Simulation summary

With DFT-PBEsol, we obtain for Au2Ag2GaSn7 (space group No. 1) (intermediate pair) a lattice constant a of 9.179 Å, a lattice constant b of 9.300 Å, a lattice constant c of 9.299 Å and a shortest distance between the two Ga atoms of 4.557 Å.